Simulation summary

Q: What does Boltzmann equation in r2SCAN+rVV10, with Li's mass set to 24.3 give for lithium aluminum selenide in P-4m2 (temperature: 300, mass of: Li, mass: 24.3)?
A: The relative coherence contribution to the lattice thermal conductivity at 300 K (BTE, r2SCAN, one element's mass changed) is 0.00 %, the four-phonon contribution to the total scattering rate of heat-carrying phonons at 300 K with one element's mass modified (BTE, r2SCAN) is 15.0 %, the mean free path above which phonons carry half of the heat at 300 K (Boltzmann transport equation, r²SCAN, altered mass for one element) is 59.3 nm, the a-axis lattice thermal conductivity κ_lat at 300 K with mass substitution on one element (r2SCAN, phonon BTE) is 18.91 W/mK, the r2SCAN lattice thermal conductivity κ_lat in the b direction at 300 K from the Boltzmann transport equation with one element's mass altered is 18.91 W/mK and the c-axis lattice thermal conductivity at 300 K from the Boltzmann transport equation in r2SCAN with the atomic mass of one element altered is 8.13 W/mK.

Q: What does Boltzmann equation in r2SCAN+rVV10, with K's mass set to 132.9 give for Bi4K8Sn in Fd-3m (temperature: 300, mass of: K, mass: 132.9)?
A: The relative coherence contribution to the lattice thermal conductivity at 300 K (BTE, r2SCAN, one element's mass changed) is 19.02 %, the four-phonon contribution to the total scattering rate of heat-carrying phonons at 300 K with one element's mass modified (BTE, r2SCAN) is 7.6 %, the mean free path above which phonons carry half of the heat at 300 K (Boltzmann transport equation, r²SCAN, altered mass for one element) is 28.2 nm, the a-axis lattice thermal conductivity κ_lat at 300 K with mass substitution on one element (r2SCAN, phonon BTE) is 0.47 W/mK, the r2SCAN lattice thermal conductivity κ_lat in the b direction at 300 K from the Boltzmann transport equation with one element's mass altered is 0.47 W/mK and the c-axis lattice thermal conductivity at 300 K from the Boltzmann transport equation in r2SCAN with the atomic mass of one element altered is 0.47 W/mK.

Q: What does Boltzmann equation in r2SCAN, with Ac's mass set to 138.9 give for Ac2BiLaO4TeTh in P4/nmm (temperature: 300, mass of: Ac, mass: 138.9)?
A: The relative coherence contribution to the lattice thermal conductivity at 300 K (BTE, r2SCAN, one element's mass changed) is 4.09 %, the four-phonon contribution to the total scattering rate of heat-carrying phonons at 300 K with one element's mass modified (BTE, r2SCAN) is 8.5 %, the mean free path above which phonons carry half of the heat at 300 K (Boltzmann transport equation, r²SCAN, altered mass for one element) is 21.3 nm, the a-axis lattice thermal conductivity κ_lat at 300 K with mass substitution on one element (r2SCAN, phonon BTE) is 7.60 W/mK, the r2SCAN lattice thermal conductivity κ_lat in the b direction at 300 K from the Boltzmann transport equation with one element's mass altered is 7.60 W/mK and the c-axis lattice thermal conductivity at 300 K from the Boltzmann transport equation in r2SCAN with the atomic mass of one element altered is 1.88 W/mK.

Q: What does Boltzmann equation in r2SCAN, with Po's mass set to 127.6 give for PoRa in Fm-3m (temperature: 300, mass of: Po, mass: 127.6)?
A: The relative coherence contribution to the lattice thermal conductivity at 300 K (BTE, r2SCAN, one element's mass changed) is 0.53 %, the four-phonon contribution to the total scattering rate of heat-carrying phonons at 300 K with one element's mass modified (BTE, r2SCAN) is 17.6 %, the mean free path above which phonons carry half of the heat at 300 K (Boltzmann transport equation, r²SCAN, altered mass for one element) is 31.5 nm, the a-axis lattice thermal conductivity κ_lat at 300 K with mass substitution on one element (r2SCAN, phonon BTE) is 4.42 W/mK, the r2SCAN lattice thermal conductivity κ_lat in the b direction at 300 K from the Boltzmann transport equation with one element's mass altered is 4.42 W/mK and the c-axis lattice thermal conductivity at 300 K from the Boltzmann transport equation in r2SCAN with the atomic mass of one element altered is 4.42 W/mK.